r2SCAN meta-GGA predicts that Ca on Ga's site next to Si on Ga's site in wurtzite GaN [P63mc] (charge 0) (remark: such values missed their lab check) has a N 1s binding energy shift relative to defect-free bulk in the initial-state approximation (single atom 3.7 Å from the defect centre) of -1.13 eV.

LAK on r2SCAN geometries gives an In atom (bonded to 4 O at 2.00 to 2.13 Å) in a-In-Zn-O (cation ratio In:Zn = 5:1) (defect-free, melt-quenched sample 4) (remark: such values missed their lab check, which had only other elements; a learned potential made the glass; the sign means little, as η is near 1) an indium-115 quadrupolar coupling C_Q of -201 MHz.

a mean-field microkinetic model on r2SCAN+rVV10//rev-vdW-DF2 (worse than guessing on published processes) gives Mo(CO)6 + O2 + H2 thermal ALD of Mo on an Mo(111) substrate, reactants dosed in the order listed (doses: 10 Pa for 2 s then 100 Pa for 10 s then 100 Pa for 10 s, with 5 s purges) (remark: this model missed its lab check; the model has no sink for the precursor's carbon, so any that stays limits growth; saturation is unsure, as dense layers rebuild the surface; unlimited, CVD-like growth from an endless supply of gas, with solid C favoured; the precursor alone deposits more if its residues can form a compound) a net per-cycle Mo growth at 200 °C of 92 atoms/nm², a net per-cycle Mo growth at 300 °C of 12000 atoms/nm² and a net per-cycle Mo growth at 400 °C of 4800 atoms/nm².

DD-PBE0 on HSE06 geometries predicts that the C–Ge complex (C(Al)–Ge(Al)) in sapphire (Al2O3) (charge +1, spin 1/2, about C3 symmetry, nucleus: Ge with 6 O at 1.85 to 1.93 Å, part of the defect, 3.6 Å from the atom with the most spin) has a nuclear quadrupole coupling constant CQ of ⁷³Ge of -7.10 MHz and a net spin within the atom's Voronoi cell of 0.000 electrons.

HISS predicts that a Si-for-Sn substitution (Si(Sn)) in rutile SnO2 [P42/mnm, No. 136] (total spin moment of 1 μB in the +1 charge state and 0 μB in the 0 charge state) has a ΔQ in the one-dimensional configuration coordinate diagram (+1/0) of 3.77 amu^½ Å and a max. atomic displacement, +1/0 of 0.29 angstrom.

rev-vdW-DF2 predicts that Ti(CH3)Cl3* → Ti(CH2)Cl3* + H* on Ti-precovered, Al-terminated Al3Ti(110) (17.9 Ti/nm²) (slab cell with a surface area of 1.4 nm²) (remark: the surface itself rearranges; the program warned about an electronic state; the layer rearranges into a lower form than its reference) has a C–H distance in the transition state, breaking bond of 1.52 angstrom, a modulus of the imaginary harmonic frequency of the transition structure on a rigid slab of 1043 cm^-1 and a ZPE(TS) − ZPE(reactant state) of -0.16 eV.

a mean-field microkinetic model on RPBE//rev-vdW-DF2 (worse than guessing on published processes) gives thermal ALD of Mo5Si3 on Si-terminated Mo5Si3(110) from MoI4, then SiH3CH3 (doses: 10 Pa for 2 s then 100 Pa for 10 s, with 5 s purges) (remark: this model missed its lab check; growth from the precursor alone may be false; saturation is unsure, as dense layers rebuild the surface; no growth of Mo5Si3, with solid C favoured; that may be false, as this functional puts deposition too far uphill) a net per-cycle Mo growth at 100 °C of 0.00 atoms/nm², a net per-cycle Si growth at 100 °C of 0.00 atoms/nm², a net per-cycle Mo growth at 200 °C of 0.00 atoms/nm², a net per-cycle Si growth at 200 °C of 0.00 atoms/nm², a net per-cycle Mo growth at 300 °C of 0.023 atoms/nm² and a net per-cycle Si growth at 300 °C of 0.046 atoms/nm².

r2SCAN+rVV10 on rescaled rev-vdW-DF2 geometries predicts that the hexagonal MoSi2(10-11) surface (Si-terminated) containing one S-on-Mo point defect at a depth of 1.2 Å (S shifts off the site during geometry optimization) (remark: the same calculation in rev-vdW-DF2 missed its lab check on pure metals) has a reaction energy for substituting S for Mo, consuming H2S(g) and releasing H2(g) and Mo(s) of 0.83 eV and an energy of the impurity at this site relative to the same kind of site 4.6 Å deep (negative means more stable here) of -3.52 eV.